amorphous HfO2 with 6.7 F per nm², reaction C4H9S* → C4H8 + S* + H* at a full inhibitor layer of butanethiol (bound by BuSH + F* → C4H9S* + HF; 4.2 per nm²), 1.19 nm² cell
functional: ωB97M-V//r2SCAN+rVV10
remark: r2SCAN+rVV10 missed its lab check on layers' densities and losses; one patch of a glass that a learned potential made; the slab has a lower form
activation barrier: 2.70 eV
ΔE_rxn to the adsorbed products: 1.25 eV
ΔE_rxn to the separated products: 1.86 eV
energy cost of desorbing the volatile by-product: 0.62 eV

bare TiN(100), tricarbonyl(trimethylenemethane)ruthenium adsorbed on a full inhibitor layer of acetone (bound by acetone → C3H5O* + ½ H2; 3.4 per nm²), 1.78 nm² cell
functional: optB88-vdW//r2SCAN+rVV10
remark: not checked against measurements; its electronic state is in doubt
molecular E_ads, negative for exothermic adsorption: -0.67 eV